Computed values

Pd₆YCa (space group P4/mmm), neutral Pd vacancy defect (next to 8 Pd and 4 Y), supercell of 32 atoms | PBEsol | electronic density of states near the Fermi level (within about 0.4 eV): 0.712 states/eV per atom
Ca5MgGa2 (space group Fmmm), Sr substituting for Ca (14-fold site), 1 in 20 | HSE06 | electronic density of states near the Fermi level (within about 0.4 eV): 0.671 states/eV per atom
LaYRuCu (space group F-43m), (110) surface, 4.9 Å film | vdW-DF3-opt1 | E_vac − EF: 2.90 eV
NbSi₄C₅ (space group P3m1), neutral Li interstitial, 70-atom supercell, elemental reference states | optB88-vdW (remark: doubtful: it includes the strain energy of another functional's geometry) | defect formation enthalpy ΔHf: 0.87 eV
CuAl2-type NiTa₂ (space group I4/mcm), Fe substituting for Ni, site fraction 1/8 | PBEsol | electronic density of states near the Fermi level (within about 0.4 eV): 0.918 states/eV per atom
Pd5Zn2Si (space group Pbam), In substituting for Zn, 1 in 8 | r2SCAN | lattice parameter along the a axis: 5.467 Å | b-axis lattice constant: 10.39 Å | c-axis lattice parameter: 4.032 Å | average nearest-neighbor distance at the 10-coordinate dopant site: 2.744 Å | lattice volume change on a per-atom basis: 1.674 %
SnHgS2 (space group P-3m1), (11-20) surface, 9.1 Å film | r2SCAN | mean nearest-neighbour distance: 2.657 Å | z_max − z_min of the slab's atomic positions: 7.779 Å | minimum interatomic distance: 2.356 Å
RbMnCl3 (space group P4/mbm) | r2SCAN (remark: not the ground state) | largest on-site spin moment: 4.556 μ_B [experimental value: RbMnCl3 (phase not stated): ordered moment 3.9 μB (for Mn, 4.2 K, from (100)+(003)+(101) magnetic lines, neutron diffraction)]
Fe2CoPd3 (space group P4/mmm), (110) surface, 11.2 Å film | SevenNet-l3i5 (machine-learned potential) | surface formation energy: 1.89 J/m²
Hf₃Lu₄O₁₂(100) surface (space group P1̄), 12.0 Å thick film | HSE06 | calculated VBM–CBM gap: 5.01 eV
Ir₃Mo (space group P6₃/mmc), Au substituting for Ir, site fraction 1/18 | PET-OMat-S (machine-learned potential) | substitution energy: 1.73 eV
ordered Cd₀.₅Zn₀.₅S₀.₈Se₀.₂ (space group Cm), neutral Se vacancy defect (site 2 of 2), supercell of 40 atoms | DSH | calculated widest band gap in the vicinity of the Fermi level: 2.344 eV | calculated occupied-unoccupied gap: 2.344 eV